r2SCAN molecular dynamics run on ordered Si₀.₅Ge₀.₅ (F-43m), Ge primary knock-on atom (PKA), single 13.1 eV recoil event, 4 Si nearest neighbours, 144-atom supercell at 0 K, initial velocity ~3° from [111] and 68° from the vector to one of those neighbours, aimed to miss the Si atom 4.1 Å ahead by 2.1 Å finished: number of vacant Ge sites left = 1, number of vacant Si sites left = 0.00, number of atoms left out of place (interstitial, shifted or on another element's site) = 1, number of atoms that took a like atom's site = 0.00, final distance of the struck atom from its site = 4.7 Å